ωB97M-V//r²SCAN+rVV10 gives the reaction PH3(g) → PH2* + H* (dissociative adsorption; PH2 goes to the Si atom and H to the Ge atom) at the two atoms of one dimer (bare Si and bare Ge) on otherwise H-covered Si(001)-2×1 (2.36 nm² cell) (remark: not checked against measurements) an adsorption energy before reaction, E(adsorbed) − E(separated) of -1.16 eV and an E(product) − E(separated reactants) of -2.20 eV.
r²SCAN+rVV10 gives SiPh(OMe)3 adsorbed on amorphous SiO2 with 4.1 F per nm² (coverage 0.69 per nm², intact) (remark: one small patch, and a learned potential made the glass; the surface is metastable, as it has a lower form) a surface distortion energy of 0.07 eV, a deformation energy of the adsorbate of 0.05 eV, an adsorbate-surface interaction energy E_int at the adsorbed geometry of -1.00 eV and a nonlocal dispersion component of E_ads of -0.70 eV.
rev-vdW-DF2 gives the band of the antisymmetric Al-O stretch of OH bonded to two Al (mixed with the skeletal bend at Al bonded to six O; bend of OH bonded to two Al; one mode per cell) at the reacting site after the step O-H* + O-HfCl3* → (O)2HfCl2* + HCl (earlier: HfCl4 binds at O-H and loses Cl as HCl) on hydroxylated α-Al2O3(0001), with 15.3 bridging OH per nm² (1.4 nm² cell) (remark: such values missed their lab check in r2SCAN+rVV10; the product may have lower forms; less sure, as it couples to atoms that were held) a band position (harmonic approximation) of 605 cm⁻¹.
transition-state theory on rev-vdW-DF2//r²SCAN+rVV10 predicts that the reaction aniline → C6H6N* + H* (by C-H scission, with the H going to the surface's N) on TiN(100) (clean surface) (1.16 nm² supercell, gas pressure 10 Pa) (remark: this method missed its lab check on sticking probabilities; the product can fall back, so it assumes a further step that takes 1 s; with estimated vibrations) has a log10 of the net rate per site in s⁻¹ at 150 °C, ignoring competing reactions of -16.0, a log10 of the net rate per site in s⁻¹ at 250 °C, ignoring competing reactions of -15.5, a log10 of the net rate per site in s⁻¹ at 350 °C, ignoring competing reactions of -15.2 and a log10 of the net rate per site in s⁻¹ at 450 °C, ignoring competing reactions of -15.0.
PBEsol on rescaled r²SCAN geometries (VASP) gives Sn on Si's site at the I3 (T2) stacking fault on (0001) in Si in P63/mmc (charge 0) (remark: not checked against measurements) a segregation energy at the site closest to the fault plane (negative = bound) of 0.009 eV.
r²SCAN+rVV10 predicts that the RP-type layered perovskite Sr₅Ti₄O₁₃ ((001) film at +2% biaxial strain, space group Cmc21) (remark: not checked against measurements) has a normalised weight w_O at the valence band edge of 0.98, a Ti character of the CBM of 0.90 and an O character of the CBM of 0.06.
rev-vdW-DF2 gives the band of the Si-N stretch of NH2 bonded to Si (mixed with the motion of the slab's own bonds; one mode per cell) at the reacting site after the step N-H* + SiMe2(NMe2)2 → N-SiMe(NMe2)2* + CH4 on β-Si3N4(0001) with 6.0 NH2 and 6.0 NH per nm² (1.5 nm² cell) (remark: not checked against measurements; the product may have lower forms) an integrated IR absorption intensity per cell, polarised along the surface normal of 9.8 km/mol.
optB86b-vdW on r²SCAN geometries gives Ru diffusing by the vacancy mechanism in Ti₂N in P4₂/mnm, no. 136 (Ti sublattice, paired with V_Ti, rich limits at the elemental references or the onset of spontaneous vacancy formation, other compounds not considered) (remark: the same calculation in r2SCAN missed its lab check; diffusion in real samples may be far faster) a Q with thermal equilibrium vacancies (Ti-rich limit) of 6.22 eV and a Q with thermal equilibrium vacancies (N-rich limit) of 4.04 eV.
rev-vdW-DF2 predicts that CH₂C(CH₂)NH on Ni-terminated δ-Ni₂Si(100), axes b < a < c has a shortest C–Ni bond length between adsorbate and surface of 2.03 angstrom, a shortest N–Ni bond length between adsorbate and surface of 1.90 angstrom, a longest C-H bond length in the adsorbate of 1.10 angstrom, a longest C-C bond length in the adsorbate of 1.47 angstrom, a C–N bond length in the adsorbate of 1.38 angstrom and a N–H bond length in the adsorbate of 1.03 angstrom.
r²SCAN+rVV10 predicts that the etch step *AlF + *F → AlF2(g) (the Al is an adatom, and takes F from the terrace) on RuAl(110) with 4.0 F per nm² on its terrace (1.00 nm² cell) (remark: not checked against measurements; its electronic state is in doubt; r2SCAN+rVV10's magnetism here may be an artefact) has an E_rxn to the adsorbed product state of -0.44 eV.
r²SCAN with a full core hole predicts that an O atom (neighbours In at 2.09 Å (which has 4 O), In at 2.16 Å (6 O), In at 2.17 Å (6 O), In at 2.39 Å (6 O)) in non-crystalline InGaZnO₄ formed by cooling at 3 kelvin per picosecond (defect-free, melt-quenched sample 3, broadened by 1 eV, energy scale aligned to the experimental peak of ZnO) (remark: such values missed their lab check; a learned potential made the glass) has an O K-edge onset energy (σ = 0.25 Mb) of 531.61 eV, an E_centroid (O K-edge XAS, 528–548 eV) of 538.33 eV, an O K-edge XANES peak energy (peak 1 of 4) of 533.3 eV, an O K-edge absorption peak energy (2nd of 4 peaks) of 537.7 eV, an energy of the 3rd of 4 absorption maxima at the oxygen K edge of 539.0 eV and an E_peak (O K-edge XAS, peak 4 of 4) of 544.9 eV.
r²SCAN+rVV10 predicts that ZrO₂ in the polar orthorhombic Pca2_1 structure with La replacing 12.5% and Ti replacing 6.25% of the cations, charge-balanced by vacancies on 3.12% of the O sites (stress-free, Zr₂₆La₄Ti₂O₆₂ SQS supercell, one configuration) (remark: the polar phase is strongly distorted) has an ECN(La) of 7.4, an average bond length of La of 2.429 angstrom, an ECN(Zr) of 6.5, an average bond length of Zr of 2.143 angstrom, an ECN(Ti) of 5.1 and an average bond length of Ti of 1.949 angstrom.
hybrid DFT (HSE06) gives HfO₂ in the polar orthorhombic Pca2_1 structure with La replacing 12.5% and Ge replacing 6.25% of the cations, charge-balanced by vacancies on 3.12% of the O sites (zero external stress, one Hf₂₆La₄Ge₂O₆₂ SQS supercell, one domain, index 1 for the long axis and 3 for the polar axis, pointing along P relative to fluorite) (remark: not checked against measurements; the polar phase is strongly distorted) a 33 component of the piezoelectric stress tensor e of -1.31 C/m², a 31 component of the piezoelectric stress tensor e of -1.90 C/m², a 32 component of the piezoelectric stress tensor e of -0.60 C/m², a 15 component of the piezoelectric stress tensor e of -0.21 C/m² and a 24 component of the piezoelectric stress tensor e of 0.65 C/m².
ωB97M-V//ωB97X-D3(BJ) predicts that dissociative electron attachment to gas-phase Co(CO)(NO)(PF₃) producing Co(CO)(NO)⁻ and PF₃ (remark: not checked against measurements; spin-contaminated) has a thermodynamic energy threshold E_thr at 0 K of -0.37 eV.
DFT-PBEsol gives wz-AlN:Ca,Zr with 16.7% Ca and 16.7% Zr as percentages of all cation sites ((0001) layer biaxially strained by +1%, one Al₃₂Ca₈Zr₈N₄₈ quasirandom cell, no configurational averaging) (remark: not checked against measurements) a static relative permittivity ε_r normal to c at constant strain of 10.97 and a static dielectric constant along c at fixed strain of 14.61.
harmonic transition-state theory on optB88-vdW//rev-vdW-DF2 predicts that the transfer of one O atom from adsorbed CH₂C(CH₂)CH₂O to the Ru(101̄5) surface to leave adsorbed trimethylenemethane (TMM) (tmm: trimethylenemethane) (remark: the same calculation in rev-vdW-DF2 missed its lab check on barriers) has a log10 of the forward rate constant in s⁻¹ at 200 °C of 5.7, a log10 of the forward rate constant in s⁻¹ at 300 °C of 7.0, a log10 of the forward rate constant in s⁻¹ at 400 °C of 7.9 and a base-10 logarithm of the per-site reverse rate constant in s⁻¹ at 300 °C and unit coverages of -3.8.
DFT (r2SCAN) gives Ni on Rh's site at the antiphase boundary on (110) in RhAl in Pm-3m (with a shift of 1/2[1-11], after sliding sideways from the ideal structure) (remark: not checked against measurements) a segregation energy at the site closest to the fault plane (negative = bound) of -0.454 eV.
r²SCAN on r²SCAN+rVV10 geometries gives a surface Zn atom (bonded to 3 O, and to Cl of the adsorbate; 1.4 Å below the adsorbate-free surface's top heavy atom) beside the adsorbed product of the step O-H* + AlCl3 → O-AlCl2* + HCl on hydroxylated wurtzite ZnO(0001) surface with 5.6 OH per nm² in bridge sites (0.92 nm⁻² coverage) (remark: the slab has an unscreened polarization field; the product may have lower forms) a Zn Bader charge (ground state) of 1.25 e and a final-state Bader charge of Zn, including the core-hole charge of 1.82 e.
PBEsol on rescaled r²SCAN geometries gives a freestanding [100]-oriented nanowire, 1.26 nm in diameter, of WSi₂ in I4/mmm, no. 139 (30 atoms per unit cell, composition W₁₀Si₂₀, T = 300 K, transport along the wire axis) (remark: not checked against measurements) a ballistic conductance G_b of 5.52 G₀, a G_ballistic/A of 0.342 ×10¹⁵ S/m², a bulk-normalized ballistic conductance per area of 2.52 and a conductivity relative to bulk at the same constant relaxation time of 0.961.
r²SCAN+rVV10 predicts that the reaction N (adatom) + Si (top layer) → N (top layer) + Si (adatom) (an adatom's exchange into the top layer) on clean Si(001)-(2×1) surface, ε_xx = ε_yy = −1.5% (2.29 nm² supercell) (remark: not checked against measurements) has an energy of the products relative to the reactants of 0.52 eV and a reaction energy to the product, at the best site found of 0.28 eV.
DFT (r2SCAN) gives SrPtSb in P-6m2 (remark: without dispersion, so weakly bound layers or chains may lie too far apart) a unit-cell edge length a of 4.525 angstrom and a unit-cell edge length c of 4.570 angstrom. Experiment gives it a = 4.504, c = 4.507 Å (ordered AlB2 type).
HSE06-D3//r²SCAN+rVV10 gives acetone adsorbed on fluorinated monoclinic HfO2(-111), with 18.3 F per nm² (coverage 0.76 per nm², intact) (remark: not checked against measurements; the surface is metastable, as it has a lower form; a bond of the surface opens) an E_slab+ads − E_slab − E_ads,free of -1.49 eV.
DFT (LDA) gives rutile TiO₂ with 2 Pb_Ti and 2 V_O per 8-f.u. cell (lowest-energy config. found, stress = 0, SG Cm, ideal rutile axes, a ≤ b) (remark: not checked against measurements; the rutile cell is probably only metastable; the rutile cell is partly reconstructed; the cell is polar, so this may be a frozen ferroelectric's response; undoped rutile TiO2 comes out much too soft; includes local shifts around the defects) an ionic polarisation using formal charges of 39.3 μC cm⁻².
r²SCAN-D4/SMD//B3LYP-D4 with no outer waters predicts that the aqueous conversion of [Cu(CO3)(H2O)4] (distorted octahedral, doublet, ligand bound by 2 O) to [Cu(CO3)(H2O)2] (square planar, doublet, ligand bound by 2 O) (balanced by liquid water; ligand, in any protonation state: carbonate) (remark: not checked against measurements) has a ΔG⦵ at 25 °C of 1.0 kJ mol⁻¹.